DFT results

We ran PBE+D4 on Sb2Se3 [Pnma] (remark: doubtful: it includes the strain energy of another functional's geometry) and found that its ΔEf is -0.26 eV/atom. Experiment gives it a formation enthalpy of -0.2645 eV/atom (orthorhombic, 298 K). We ran DFT (PBEsol) on a two-dimensional (2D) nanosheet of MoSe8W2Zr and found that its calculated band gap is 0.00 eV. When Mg2AsI [R3m] is calculated with DFT (PBE), the average electron effective mass is 0.16 m_0. We ran DFT (PBEsol) on the (10-10) surface of ZrSiC2 [P63mc] (14.2 Å film) and found that its γ_surf is 1.05 J m-2. When monoclinic Ge9P2Si25 [No. 8] (two solute atoms far from each other) is calculated with r2SCAN meta-GGA, the d_min(P–P) is 4.546 Å. We ran HSE06@PBE on triclinic N4Nb3O4Ta [No. 1] and found that its calculated band gap is 3.09 eV. We ran MACE-MPA-0 (machine-learned potential) on a neutral V vacancy in VNbSe4 [P-6m2] (24-atom cell, from the pure elements) (remark: doubtful: it includes the strain energy of another functional's geometry) and found that its formation enthalpy is 3.24 eV. When substitutional Pb on the Sb site (Pb_Sb) (5-fold site) in orthorhombic Cu2Sb2Sr [No. 67] (substituted fraction x = 1/12) is calculated with r2SCAN meta-GGA (remark: doubtful), the density of states within about 0.4 eV of the Fermi energy is 0.290 states/eV per atom.